First-principles data

Crystal	System	Functional	Remark	Core-level B 1s binding energy (from the vacuum level of the adsorbate-free surface, calibrated to one measured line) [eV]
hydroxylated monoclinic HfO2(001), with 7.6 bridging OH per nm²	B atom (bonded to 3 Cl, and to O of the surface) of intact adsorbed BCl3, coverage 0.95 per nm²	r2SCAN ΔSCF on r2SCAN+rVV10 geometries	its lab check passed, but had no case like this	197.98